First-principles data

| compound | system | method | shortest interfacial N-Cu bond, adsorbate N to substrate Cu [Å] |
|---|---|---|---|
| pyrrolidine adsorbed on bare Cu(111) | adsorbed as the whole molecule, 1.14 per square nanometre | rev-vdW-DF2 | 2.14 |